Crystal & Symmetry & Functional & ρ$_{RPA}$ [g/cm³] & lab value \\
\hline
Ca[B(OH)$_4$]$_2$·2H$_2$O & No. 13 & derived from the RPA on the volume (on r²SCAN's orbitals) & 1.898 & density 1.88 g/cm³ (hexahydroborite) \\
CaY$_2$Te$_4$ & No. 10 & derived from the RPA on the volume (on r²SCAN's orbitals) & 5.08 & - \\
ordered Hf$_{0.5}$Ti$_{0.5}$C & No. 166 & derived from the RPA on the volume (on r²SCAN's orbitals) & 9.21 & - \\
KZrS2 & R-3m & derived from the RPA on the volume (on r²SCAN's orbitals) & 3.65 & - \\
Sr4H7 & Pm & derived from the RPA on the volume (on r²SCAN's orbitals) & 3.308 & - \\
Cu6I5Br & Cm & derived from the RPA on the volume (on r²SCAN's orbitals) & 5.647 & - \\
Ti6Ge5 & Ibam & derived from the RPA on the volume (on r²SCAN's orbitals) & 6.187 & - \\
Sr(OH)$_2$·H$_2$O & No. 26 & derived from the RPA on the volume (on r²SCAN's orbitals) & 3.092 & - \\